Simulation summary

Formula & Space group & Functional & Result \\
\hline
tetragonal Sr$_{4}$LiSi$_{4}$N$_{8}$F & #104 & DFT-r2SCAN & mean Bader charge (Li) 0.87 e; mean Bader charge (Sr) 1.53 e; mean Bader charge (Si) 3.19 e; mean Bader charge (N) -2.36 e; mean Bader charge (F) -0.88 e \\
tetragonal FeCuO & #129 & DFT-r2SCAN & states at the Fermi level per eV per atom of its element (Cu 3d) 0.026; states at the Fermi level per eV per atom of its element (Fe 3d) 0.21; states at the Fermi level per eV per atom of its element (O 2p) 0.021 \\
hexagonal Ti$_{8}$C$_{3}$N & #186 & DFT-r2SCAN & volume 13.0 Å³/atom \\
monoclinic CsPtHF$_{6}$ & #5 & r²SCAN shifted to the HSE06 gap & onset of direct absorption at 1 per μm 4.60 eV; calculated onset above band gap 0.10 eV; onset of direct absorption at 10 per μm 6.87 eV; direct absorption at 589 nm 0.00 per μm; efficiency of an ideal solar cell 0.5 μm thick by direct absorption 0.0 % \\
trigonal Al$_{8}$Y$_{3}$Sr & #156 & DFT-r2SCAN & elastic constant (C11) 154 GPa; elastic constant (C12) 33.6 GPa; elastic constant (C13) 45.2 GPa; elastic constant (C33) 115 GPa; elastic constant (C44) 59.0 GPa; elastic constant (C14) -0.1 GPa \\
La2RuIr3Sb4 & P-4m2 & DFT-r2SCAN & permittivity at 633 nm (ε1) 5.5; permittivity at 633 nm (ε2) 18 \\
orthorhombic RbYSe$_{2}$O$_{6}$ & #62 & DFT-r2SCAN & electron density of states mass 8.6 m_e; effective density of conduction states at 300 K 6.3e+20 per cm³; distance to the next conduction band 0.00 eV; hole mass 2.6 m_e; hole density of states mass 3.0 m_e; effective density of valence states at 300 K 1.3e+20 per cm³ \\
tetragonal In$_{3}$Pd$_{12}$Zr & #123 & DFT-r2SCAN & shear modulus 51.7 GPa; Young's modulus 140 GPa; Poisson ratio 0.36; density 11.1 g/cm³; hydrostatic bulk modulus 165 GPa; universal anisotropy index 1.5 \\